* Si(001)-(2×1) slab with the remaining surface sites passivated by hydrogen, band of the bend of SiH bonded to Cl and two Si (the lower in wavenumber of 2 such; one mode per cell) at the reacting site before the step Cl* + H* → HCl(g) (with one atom from each of two neighbouring top atoms that aren't dimerised (SiH-Cl and GeH-H); each site atom also has an outer H), slab model with a cell area of 2.4 nm²: r2SCAN+rVV10 harmonic vibrational wavenumber ν̃ 653 cm^-1, harmonic vibrational frequency upon H-to-D isotopic substitution 485 cm^-1
* InGaZnO₄ in a low-density amorphous state at 5.53 g/cm³, Zn atom (bonded to 4 O at 1.90 to 2.05 Å), sample 4, generated by quenching, no defect introduced: LAK on r2SCAN geometries (remark: such values missed their lab check; a learned potential made the glass) ⁶⁷Zn NMR quadrupolar coupling parameter C_Q 23.5 MHz
* wurtzite AlN co-doped with Be (8.33% of cation sites) and Hf (8.33% of cation sites), no applied stress, one SQS realization with cell contents Al₄₀Be₄Hf₄N₄₈: r2SCAN+rVV10 (remark: this method missed its lab check) electronic dielectric constant in the basal plane 4.54, extraordinary component of the high-frequency dielectric tensor, E ∥ c 4.80
* Ir(111), with a quarter layer of O in fcc hollows (2×2), reaction RuCp2 → Ru(C5H5)* + C5H5* (dissociative adsorption), 1.02 nm² simulation cell: r2SCAN+rVV10 zero-point correction to E_ads before reaction -0.10 eV, zero-point correction to ΔE_rxn, from the separated reactants to the product -0.05 eV
* bare Ru(0001), reaction Ru(dmpd)2 → C14H21Ru* + H* (by C-H scission; Ru(dmpd)2 = bis(2,4-dimethylpentadienyl)ruthenium), 1.01 nm² cell, gas at 10 Pa: transition-state theory on optB88-vdW//r2SCAN+rVV10 (remark: r2SCAN+rVV10 missed its lab check on sticking probabilities; crowded by its periodic images) log10 of the reverse rate constant in s⁻¹ at 250 °C 5.5, log10 of the probability of reaction per gas-surface collision at 250 °C 0.0
* α-cristobalite SiO₂(101) surface with 4.9 OCH₃ groups per nm², surface O atom (bonded to 2 Si; 2.3 Å below the surface's top heavy atom; one of 4 alike): HSE06 ΔSCF on r2SCAN+rVV10 geometries (remark: its lab check passed, but had no case like this) binding energy E_b of the oxygen 1s level with respect to the vacuum level on a scale anchored to one measured peak 536.98 eV, O 1s chemical shift referenced to the substrate's own O 1s line 0.18 eV
* Cu₂Cd Laves phase in No. 194, orientation-averaged, single crystal, diffuse surface scattering (p = 0): r2SCAN + a Boltzmann size-effect model (remark: not checked against measurements; its bulk resistivity comes from a calculation that missed its lab check) resistivity at 295 K for a film thickness of 5 nm 16.0 uOhm cm, resistivity at 295 K for a film thickness of 10 nm 11.7 uOhm cm, resistivity at 295 K for a film thickness of 20 nm 9.31 uOhm cm, resistivity at 295 K for a film thickness of 50 nm 7.82 uOhm cm
* monoclinic HfO₂(-111) hydroxylated to 2.3 bridged and 2.3 terminal OH groups/nm², Cl atom (in Cl5Si2; bonded to Si, and to Hf of the surface; one of 2 alike) of reacted Si2Cl6 (split into Cl5Si2 (on Hf and O) and Cl (on Hf)), 0.76 nm⁻² coverage: r2SCAN+rVV10 (remark: other products may be lower) bonded Cl–Si distance 2.16 Å, r(Cl_ads–Hf_surf) 2.73 Å, height z (z = 0 at the top heavy atom of the adsorbate-free surface) 0.9 Å
* wurtzite zinc monoxide in No. 186, Zr at the Zn position (Zr_Zn), charge +2, atom: Zn with 4 O at 1.93 to 2.08 Å, 3.3 Å from the defect: DFT (r2SCAN) net Bader charge on Zn in the ground state 1.27 e, change in Zn Bader charge relative to the perfect crystal 0.00 e
* the aqueous oxidation of the In-As bond of In(OH)2(H2O)-AsH2 (a cluster model of InAs) by H2O2 with H3O⁺, 3 further explicit waters, etchant at 1 mol/L, its parts already together, multistep oxidation: PBE0-D3(BJ)/SMD//B3LYP-D4 (remark: this method missed its lab check; B3LYP-D4 and ωB97M-V disagree, so the saddle may be misplaced; the metal has fewer neighbors than in many solids, so may react far more easily than its film; the metal may hold too few waters; ωB97M-V's barriers on metals are below measured ones) largest free energy barrier at 25 °C measured from the reactants or any preceding on- or off-pathway minimum 100.5 kJ mol⁻¹, per-bond log10 TST rate (rate in s⁻¹) for 1 M preassociated etchant at T = 25 °C -4.8
* ZrO2 in Pca21, interstitial Ar: DFT (r2SCAN) (remark: the guest may have taken a host atom's site) minimum Ar–Zr interatomic distance in charge state +3 2.47 Å, minimum Ar–Zr interatomic distance in charge state +2 2.47 Å
* polar o-phase (Pca21) Hf₀.₅Zr₀.₅O₂ (100) film with 6 layers of metal ions and vacuum on both sides, polar axis along c, alternating Hf and Zr planes, 2 H₂O adsorbed per 26 Å² surface cell on each side: r2SCAN+rVV10 (remark: not checked against measurements) E_rel w.r.t. monoclinic P21/c bulk and H₂O(g) at 0 K 24.2 meV per cation, energy of the uncleaved crystal above the bulk monoclinic phase (space group P21/c) 38.7 meV per cation
* amorphous oxide with a metal composition of In:Ga:Zn = 4:1:1, In atom (neighbours O at 2.10, 2.12, 2.14, 2.22, 2.26 and 2.28 Å; nearest metal Ga at 2.93 Å; 4.94 Å from the defect) at an O vacancy (charge +1; the missing O was bonded to 3 In and 1 Zn; nearest metals In at 2.0 Å, In at 2.3 Å, Zn at 2.4 Å, In at 2.4 Å and Zn at 3.2 Å): DFT (r2SCAN) (remark: not checked against measurements; a learned potential made the glass; it may ionize in a larger cell; this method's Ga and In couplings were 30 to 70% too small in two measured radicals; the isotropic part lacks core polarization; this form is never the stable one in HSE06) a_iso(¹¹⁵In) 98.0 MHz, principal value of A(¹¹⁵In) with the smallest magnitude 96.0 MHz, intermediate-magnitude principal value of the ¹¹⁵In hyperfine tensor 96.0 MHz, largest-magnitude principal value of the ¹¹⁵In hyperfine tensor 103 MHz
* MoOF on Mo(111): detailed balance with unit sticking on r2SCAN+rVV10//rev-vdW-DF2 (remark: the same calculation in rev-vdW-DF2 missed its lab check on binding energies) log10(k_des/s⁻¹) at 200 °C -51.9, log10(k_des/s⁻¹) at 300 °C -39.6, log10(k_des/s⁻¹) at 400 °C -31.0
* splitting of chemisorbed CHOH into adsorbed HCO and a hydrogen adatom on Si-terminated CoSi₂(111): rev-vdW-DF2 (remark: this method missed its lab check) forward barrier E_a,fwd, referenced to the adsorbed reactant 0.65 eV
* Ge-substituted ZnO (P63mc, Zn-site dopant fraction 1.39%, dopant density 5.9×10²⁰ cm⁻³), neutral dopants in a periodic supercell, undoped r2SCAN lattice parameters, without SOC: TASK on r2SCAN geometries (remark: the same calculation in HSE06 missed its lab check) increase in the optical gap ΔE_g,opt (undoped host, rigid bands, equal electron density) 1.281 eV, optical mass for the same number of electrons added to the frozen bands of the undoped host 0.460 m₀, unscreened plasma energy of the undoped host in the rigid-band approximation at the same electron concentration 1.88 eV
* 4H-carborundum in No. 186, Ag at the Si position (Ag_Si), 4H polytype, neutral defect on the hexagonal Si site with 3 unpaired electrons, orientational average: HSE06 (partly with r2SCAN force constants) + T-matrix and Boltzmann transport (remark: the same calculation in r2SCAN missed its lab check; leaves out scattering by the defect's spin or reorientation; from a small supercell, whose images affect the defect strongly) lattice thermal conductivity (LTC) with 1 × 10^17 defects/cm^3 at T = 300 K 465 W/(m·K), κ_ph (T = 300 K, n_def = 1 × 10¹⁸ cm⁻³) 433 W/(m·K), κ_lat(300 K) at a defect concentration of 1×10¹⁹ cm⁻³ 337 W/(m·K), lattice thermal conductivity (LTC) with 1 × 10^20 defects/cm^3 at T = 300 K 164 W/(m·K)
* single layer of MoS₂, one impact of a neutral 35 eV Ar atom, normal incidence, aimed 0.1 Å from the center of the widest gap in the top layer, impact parameters 1.73 and 1.87 Å to two top-layer S atoms, slab temperature 0 K, depth measured from the topmost host atom (negative above it): r2SCAN molecular dynamics (remark: one trajectory, not a mean) potential energy change ΔV at 345 fs along the trajectory 10.65 eV
* gaseous AuCl(PF3), name: chloro(trifluorophosphine)gold: ωB97X-D3(BJ) zero-point energy correction 0.331 eV, harmonic frequency of the softest vibrational mode 70 cm^-1, highest ν_harm 956 cm^-1
* TiN(111) with θ(O) = 1 at the next N sites and θ(H) = 1/3 on top of the O, pyridine adsorbed, 0.93 nm² periodic slab model: r2SCAN+rVV10 (remark: not checked against measurements) ΔE_ads for the molecularly adsorbed state (negative = stable) -0.82 eV
* regular Si-O bond near the interface of SiO2 on Si(001), 0.7 Å into the amorphous SiO2 from interface 1, total charge 0, reaction: among the atoms of Si-O + H2O, a step that breaks O-H and forms Si-O and O-H: DFT (r2SCAN) (remark: one path at one site in one model; the reactants have a lower arrangement; not checked against measurements) E_FS − E_IS 0.77 eV
* amorphous oxide with a metal composition of In:Ga:Zn = 3:1:2, O atom (bonded to 1 In and 3 Zn; to 2 In and 2 Zn without the defect; 3.75 Å from the defect) at interstitial H (charge +1; as a hydroxyl; nearest metals Zn at 2.2 Å, Ga at 2.5 Å, Ga at 2.8 Å, Zn at 2.8 Å and In at 3.0 Å): DFT (r2SCAN) (remark: not checked against measurements; a learned potential made the glass; without the cell's charged background, about 0.2 eV higher per unit of positive charge; with the core hole its sign may differ) O 1s BE shift (initial state only) vs. mean O BE of the defect-free film 0.58 eV, O 1s binding energy shift without final-state effects, relative to the same atom in the absence of the defect 0.33 eV